Calculated properties

Compound, Symmetry, Case, Method, Remark, Result
rhombohedral Sc2Ga2AlN5, R3m, -, r²SCAN+D3(BJ), -, harmonic mean of the directional hole effective masses 0.686 m_0
monoclinic In3TeS2, C2/m, -, rVV10, doubtful: the gap is so narrow that the bands may be inverted, harmonic mean of the directional hole effective masses 0.089 m_0
monoclinic KLi2PO3S, Cm, -, DFT-PBEsol, doubtful, harmonic mean of the directional hole effective masses 2.700 m_0
tetragonal Sr4CdO5, I4/mmm, -, MGGAC, doubtful, harmonic mean of the directional hole effective masses 2.498 m_0
tetragonal Mg2TeSe, P4/mmm, "(1,1) superlattice", GLLB-SC, doubtful, harmonic mean of the directional hole effective masses 0.387 m_0
rhombohedral MgSnCl6, R-3, -, DFT-PBEsol, -, harmonic mean of the directional hole effective masses 0.955 m_0; VRH shear modulus G 18.52 GPa; modulus of elasticity (Hill average) 45.04 GPa; second-order elastic constant C11 44.19 GPa; second-order elastic constant C12 8.51 GPa
PbCdBr2I2, C2/m, -, r²SCAN+D3(BJ), -, harmonic mean of the directional hole effective masses 0.833 m_0
tetragonal RbKCa2P2, P4mm, -, rSCAN, -, harmonic mean of the directional hole effective masses 1.088 m_0
rhombohedral RbRhSe2, R3m, -, DFT-PBEsol, -, harmonic mean of the directional hole effective masses 1.203 m_0; VRH shear modulus G 29.63 GPa; modulus of elasticity (Hill average) 76.00 GPa; second-order elastic constant C11 112.2 GPa; second-order elastic constant C12 44.60 GPa
RbPCl6, C2/m, -, DFT (r2SCAN), -, harmonic mean of the directional hole effective masses 1.574 m_0
triclinic InB4PSb2As2, P1, -, DFT-PBEsol, -, harmonic mean of the directional hole effective masses 0.247 m_0; VRH shear modulus G 78.22 GPa; modulus of elasticity (Hill average) 187.8 GPa; maximum zone-centre phonon frequency ω_max of the modelled cell 655.0 1/cm; ΔE_mix vs. I-4 InB4PSb4 and I-4 InB4PAs4 23.53 meV/atom; Poisson's ratio (Voigt–Reuss–Hill average) 0.200
monoclinic Cd3ZnHgSe4Te, Cm, -, DFT-PBEsol, doubtful: the gap is so narrow that the bands may be inverted, harmonic mean of the directional hole effective masses 0.075 m_0
orthorhombic CsRbAuAs, Ama2, -, DFT (r2SCAN), -, harmonic mean of the directional hole effective masses 1.561 m_0; maximum zone-centre phonon frequency ω_max of the modelled cell 201.9 1/cm
tetragonal KAg2PSe4, I-42m, -, DFT (LDA), doubtful: the gap is so narrow that the bands may be inverted, harmonic mean of the directional hole effective masses 0.521 m_0
trigonal Ba2Al2Se5, P-3m1, -, r²SCAN+D3(BJ), doubtful, harmonic mean of the directional hole effective masses 0.808 m_0
orthorhombic Sr2Au2AsPO8, Amm2, -, mBEEF, -, harmonic mean of the directional hole effective masses 1.292 m_0